We ran r2SCAN+D3(BJ)-ATM on KF [Fm-3m] (+2% uniaxial strain along [001], other dimensions held) and found that its calculated smallest direct gap is 6.867 eV. Experimentally, unstrained KF (Fm-3m) has a band gap of 10.9 eV.
When Ag3CuNi2Sn2 [P-4m2] (-0.8% uniaxial strain along [100]) is calculated with PBE, the density of states within about 0.2 eV of the Fermi level is 0.449 states/eV per atom, the energy relative to the unstrained cell is 0.187 meV/atom and the uniaxial stress, positive in tension is -0.330 GPa.
When Sc2GeSiO7 [Cm] (+1.6% biaxial strain in the (010) plane) is calculated with rigid-ion Morse (force field), the energy relative to the unstrained cell is 4.111 meV/atom and the mean in-plane stress, positive in tension is 3.389 GPa.
When Ba2ZrTiO6 [P4/mmm] (+1.2% biaxial strain in the (001) plane) is calculated with rigid-ion Morse (force field), the energy relative to the unstrained cell is 3.981 meV/atom and the mean in-plane stress, positive in tension is 3.762 GPa.
When rutile NiF2 [P42/mnm] (+1.6% biaxial strain in the (001) plane) is calculated with PBEsol, the lattice constant a is 4.708 Å, the lattice constant c is 2.995 Å, the density is 4.837 g/cm³, the mean distance to the nearest neighbour is 1.996 Å, the shortest distance from F to its first shell of neighbours is 1.996 Å and the longest distance from F to its first shell of neighbours is 2.009 Å. In experiments on unstrained NiF2 (P42/mnm), the density is 4.72 g/cm³ (pycnometry in benzene). In experiments on unstrained NiF2 (tetragonal, P42/mnm), a = 4.651, c = 3.084 Å.
When Ta3Nb5N8 [P3m1] (+3% biaxial strain in the (0001) plane) is calculated with PET-OMat-S (machine-learned potential), the energy relative to the unstrained cell is 41.51 meV/atom and the mean in-plane stress, positive in tension is 18.79 GPa.
When MoWS6 [P4mm] is calculated with PBE, the formation energy is -0.1 eV/atom.
We ran r2SCAN on FeCoB2 [P21/m] (+2.4% biaxial strain in the (010) plane) (remark: doubtful) and found that its largest spin moment on one atom is 1.591 μB.
We ran PBE on InFe2GaO6 [P-3m1] (-0.75% biaxial strain in the (10-10) plane) and found that its largest spin moment on one atom is 2.362 μB and its mean in-plane stress, positive in tension is 1.927 GPa.
When V4AlC3 MAX phase is calculated with PBE, the density is 5.271 g/cm³, the mean distance to the nearest neighbour is 2.122 Å, the lattice constant a is 2.919 Å, the lattice constant c is 22.78 Å and the mean distance from the V site to its first shell of neighbours is 2.054 Å. As measured, V4AlC3 (P63/mmc) has a density of 5.16 g/cm³ (theoretical density from lattice parameters) and a = 2.93, c = 22.74 Å.
When Cu2SnBi [P-6m2] is calculated with PBE, the density of states within about 0.2 eV of the Fermi level is 0.405 states/eV per atom, the Drude plasma energy (mean over directions) is 7.365 eV, the Drude plasma energy (in the basal plane) is 7.766 eV, the Drude plasma energy (along c) is 6.490 eV, the resistivity times mean free path, ρλ (mean over directions) is 9.862 10⁻¹⁶ Ω m² and the resistivity times mean free path, ρλ (in the basal plane) is 9.049 10⁻¹⁶ Ω m².
We ran AM05 on Fe2Pt3Ni3 [P-4m2] and found that its magnetic moment is 1.2 μB/atom.